Calculated properties

Within GGA-PBEsol, strontium orthovanadate (R$\bar{3}$m, No. 166) (ε$_{biax}$ = -3.6% in the (0001) plane, all other strains zero) is found to have a softest optical mode frequency at q = 0 (negative if unstable) of -33.66 1/cm, an orientationally averaged electronic relative permittivity ε$_{r}$,∞ of 4.094, a static refractive index n(0) averaged over directions of 2.023 and a birefringence n$_{∥}$ − n$_{⊥}$ relative to the optic axis of 0.007.
Within PET-OMat-S (machine-learned potential), CsN3 (R-3m) is found to have a softest optical mode frequency at q = 0 (negative if unstable) of 85.89 1/cm.
Within PET-OMat-S (machine-learned potential), AuNb$_{2}$ (I4/mcm, No. 140) is found to have a softest optical mode frequency at q = 0 (negative if unstable) of 43.35 1/cm.
Within PET-MAD-S 1.6 (machine-learned potential), TlSe-type In$_{0.5}$Ga$_{0.5}$Te (-1% equibiaxial strain in (110)) is found to have a softest optical mode frequency at q = 0 (negative if unstable) of -30.51 1/cm.
Within PET-OMat-S (machine-learned potential), Ag$_{2}$PdPt$_{5}$ (Immm, No. 71) (under uniaxial strain of +1.6% in the [001] direction, other dimensions fixed) is found to have a softest optical mode frequency at q = 0 (negative if unstable) of 63.01 1/cm.
Rb2ZnCl4 (I4/mmm) was studied in r2SCAN meta-GGA, where its softest optical mode frequency at q = 0 (negative if unstable) equals 57.64 1/cm.
Within GGA-PBEsol, pyrochlore Lu$_{2}$O$_{7}$V$_{2}$ is found to have a softest optical mode frequency at q = 0 (negative if unstable) of -309.5 1/cm.
Within HSE06 hybrid DFT, InN$_{6}$Y$_{5}$ (P2/m, No. 10) (ε$_{biax}$ = +2.4% in the (010) plane, all other strains zero) is found to have a softest optical mode frequency at q = 0 (negative if unstable) of 58.75 1/cm.
Within PET-MAD-S 1.6 (machine-learned potential), AsGa$_{4}$N$_{3}$ (P3m1, No. 156) (+3% [1$\bar{1}$00] uniaxial strain) is found to have a softest optical mode frequency at q = 0 (negative if unstable) of 66.41 1/cm.
Within PET-OMAD-S (machine-learned potential), Ba$_{3}$La (Pmm2, No. 25) is found to have a softest optical mode frequency at q = 0 (negative if unstable) of 28.50 1/cm.
Within HSE06 hybrid DFT, PdSbSr (P$\bar{6}$m2, No. 187) (under uniaxial strain of +3% in the [1$\bar{1}$00] direction, other dimensions fixed) is found to have a softest optical mode frequency at q = 0 (negative if unstable) of 83.46 1/cm.
In2Ga2PAs3 (P3m1) (+1.2% uniaxial strain along [0001]) was studied in r2SCAN meta-GGA, where its softest optical mode frequency at q = 0 (negative if unstable) equals 40.35 1/cm.
Within PET-OMat-S+D3(BJ) (machine-learned potential), BaCaHP (P6$_{3}$mc, No. 186) is found to have a softest optical mode frequency at q = 0 (negative if unstable) of 60.22 1/cm.
Within HSE06 hybrid DFT, Ti (P6/mmm) (-1.2% uniaxial strain along [1-100]) is found to have a softest optical mode frequency at q = 0 (negative if unstable) of 116.1 1/cm.
Within SevenNet-0 (machine-learned potential), PbSWO6 (P3) is found to have a softest optical mode frequency at q = 0 (negative if unstable) of 45.13 1/cm.
Within HSE06 hybrid DFT, O$_{9}$PbSr$_{3}$Ti$_{2}$ (P$\bar{3}$m1, No. 164) is found to have a softest optical mode frequency at q = 0 (negative if unstable) of -77.03 1/cm.
As$_{4}$Cd$_{2}$PbSn (I$\bar{4}$2m, No. 121) was studied in r2SCAN meta-GGA (remark: metallic, and in good metals electrons carry most of the heat; the lattice part leaves out scattering by electrons, so may be too high), where its softest optical mode frequency at q = 0 (negative if unstable) equals 40.44 1/cm, its average κ$_{L}$ at 300 K equals 8.370 W/(m·K), its phonon thermal conductivity κ$_{ph}$ in the plane normal to c at 300 K equals 8.838 W/(m·K), its lattice thermal conductivity parallel to c (300 K) equals 7.433 W/(m·K) and its Tr(κ$_{L}$)/3 at 300 K with zero isotopic mass variance equals 8.497 W/(m·K).
Within DFT-LDA, GaSc$_{3}$ (Pm$\bar{3}$m, No. 221) is found to have a softest optical mode frequency at q = 0 (negative if unstable) of 156.5 1/cm.
Within PET-OMAD-S (machine-learned potential), Au$_{2}$Cu (Immm, No. 71) (fixed Au$_{2}$Ag cell) is found to have a softest optical mode frequency at q = 0 (negative if unstable) of 56.57 1/cm.
BaF2 (P-62m) was studied in r2SCAN meta-GGA, where its softest optical mode frequency at q = 0 (negative if unstable) equals 47.17 1/cm, its orientationally averaged electronic relative permittivity ε$_{r}$,∞ equals 2.469, its static refractive index n(0) averaged over directions equals 1.571 and its birefringence n$_{∥}$ − n$_{⊥}$ relative to the optic axis equals -0.013. In the lab, BaF2 (Fm-3m) shows an electronic permittivity of 2.09 and a refractive index of 1.475 (at 589 nm, 298 K).
C$_{4}$HfTa$_{3}$ (Cmmm, No. 65) was studied in HSE06 hybrid DFT, where its softest optical mode frequency at q = 0 (negative if unstable) equals 89.15 1/cm.
Cd$_{4}$P$_{2}$RbSb (R$\bar{3}$m, No. 166) (fixed RbCd$_{4}$P$_{2}$As cell) was studied in MACE-MPA-0 (machine-learned potential), where its softest optical mode frequency at q = 0 (negative if unstable) equals 37.13 1/cm.
Within r2SCAN meta-GGA, FO$_{3}$SeY (P2$_{1}$/m, No. 11) (+1.5% [100] uniaxial strain) is found to have a softest optical mode frequency at q = 0 (negative if unstable) of 49.00 1/cm, an orientationally averaged electronic relative permittivity ε$_{r}$,∞ of 2.806 and a static refractive index n(0) averaged over directions of 1.675.
Br$_{2}$FrK (R$\bar{3}$m, No. 166) was studied in GGA-PBEsol, where its softest optical mode frequency at q = 0 (negative if unstable) equals 51.96 1/cm, its orientationally averaged electronic relative permittivity ε$_{r}$,∞ equals 2.734, its static refractive index n(0) averaged over directions equals 1.653 and its birefringence n$_{∥}$ − n$_{⊥}$ relative to the optic axis equals 0.013.
Ba$_{2}$P (Pnnm, No. 58) was studied in GGA-PBEsol, where its softest optical mode frequency at q = 0 (negative if unstable) equals 14.34 1/cm.
WTiZrSnS8 (P-1) was studied in r2SCAN meta-GGA, where its softest optical mode frequency at q = 0 (negative if unstable) equals 31.29 1/cm.
Within HSE06+D3(BJ), VS2 (P63/mmc) is found to have a softest optical mode frequency at q = 0 (negative if unstable) of 36.39 1/cm.
Within GGA-PBEsol, AsBa$_{4}$BrClRh (P2/m, No. 10) (+2% [010] uniaxial strain) is found to have a softest optical mode frequency at q = 0 (negative if unstable) of 32.59 1/cm.
Within MACE-MPA-0+D3(BJ) (machine-learned potential), Ba$_{3}$Se$_{4}$Sr$_{3}$Te$_{2}$ (C2, No. 5) is found to have a softest optical mode frequency at q = 0 (negative if unstable) of 58.22 1/cm.
Within GGA-PBEsol, CaInVF6 (P312) (-2.25% uniaxial strain along [0001], other dimensions held) is found to have a softest optical mode frequency at q = 0 (negative if unstable) of 48.09 1/cm.
AgAuInPd (I$\bar{4}$m2, No. 119) (-2.4% equibiaxial strain in (100)) was studied in HSE06 hybrid DFT, where its softest optical mode frequency at q = 0 (negative if unstable) equals 93.93 1/cm.
Cu$_{6}$NSi$_{2}$ (Fm$\bar{3}$m, No. 225) was studied in PET-OMAD-S (machine-learned potential), where its softest optical mode frequency at q = 0 (negative if unstable) equals 50.94 1/cm.